Simulation summary

## Bi₂HfBa in R3̄m, -1% biaxial strain parallel to (0001)
r²SCAN+SOC results
density of states within about 0.2 eV of the Fermi energy: 0.227 states/eV per atom
Fermi-surface average of v_F: 5.690 10⁵ m/s
strain energy per atom: 1.601 meV per atom
average in-plane stress (tensile positive): -0.738 GPa

## MgCN2 in I-42d
DFT (PBEsol) results
volume: 13.8 Å³ per atom